DFT results

- Lu2Au2In (P4/mbm): RPBE (remark: the lattice has imaginary phonons at 295 K in one or more functionals) unit-cell edge length a 7.9516 Å, lattice parameter c 3.7135 Å